Ge3Si2 (R-3m), +3% biaxial strain in the (0001) plane | CAM-B3LYP | volume: 22.7 Å³ per atom